Computed values

crystal; space group; system; functional; remark; result
Li2GeTe3; Cc; -; PBEsol; -; "hole effective mass m_h* harmonically averaged over directions 0.705 m_0; E − E(Imm2 ordering) -21.61 meV atom⁻¹"
GeHf2O8Sn; Cmmm; lattice fixed to that of Hf2TiGeO8; r²SCAN+rVV10; -; hole effective mass m_h* harmonically averaged over directions 1.680 m_0
K2SnI6; Fm-3m; -; SCAN; doubtful: the gap is so narrow that the bands may be inverted; hole effective mass m_h* harmonically averaged over directions 0.865 m_0
CaF2; Fm-3m; +3% biaxial strain in the (110) plane; r2SCAN; -; "hole effective mass m_h* harmonically averaged over directions 2.034 m_0; E_strain 10.83 meV atom⁻¹; mean biaxial stress (tension positive) 4.138 GPa"
monoclinic yttrium(III) oxide; C2/m; at a pressure of 20 GPa; PBEsol; -; "hole effective mass m_h* harmonically averaged over directions 1.674 m_0; median optical excitation energy 9.372 eV"
RbLiMoO4 (lithium rubidium molybdate); P31c; -; vdW-DF-cx; -; hole effective mass m_h* harmonically averaged over directions 3.617 m_0
PbHg3STe3; R3m; -; MVS; -; hole effective mass m_h* harmonically averaged over directions 0.345 m_0
MgP2Pb; I-42d; under uniaxial strain of +2.4% in the [001] direction; GAM; -; "hole effective mass m_h* harmonically averaged over directions 0.211 m_0; median optical excitation energy 2.753 eV; E_strain 2.262 meV atom⁻¹; stress along the uniaxial loading direction (positive for tension) 1.177 GPa"
As3Ga2K2; P2_1/c; under uniaxial strain of +1.5% in the [100] direction; LDA; -; hole effective mass m_h* harmonically averaged over directions 0.332 m_0
Cu2TiSe2Te; Imm2; +3% biaxial strain in the (001) plane, other dimensions held; LDA; -; hole effective mass m_h* harmonically averaged over directions 0.618 m_0
C9H9ClO3; P2_1; at a pressure of 2 GPa; r2SCAN; -; hole effective mass m_h* harmonically averaged over directions 2.042 m_0
Bi2Cs2Ni; Cmcm; -; r2SCAN; doubtful; hole effective mass m_h* harmonically averaged over directions 2.685 m_0
AlGaIn2Se4; P1; (010)-plane biaxial strain: +1.6%; r2SCAN; -; hole effective mass m_h* harmonically averaged over directions 0.321 m_0
C26H34N4; P-1; at a pressure of 3 GPa; rVV10; doubtful: the cell isn't fully relaxed; hole effective mass m_h* harmonically averaged over directions 1.184 m_0
monoclinic tungstic oxide; P2_1/c; -; r2SCAN; doubtful; hole effective mass m_h* harmonically averaged over directions 1.758 m_0
C7H7NO3Se; P-1; -; r²SCAN+rVV10; doubtful; hole effective mass m_h* harmonically averaged over directions 3.367 m_0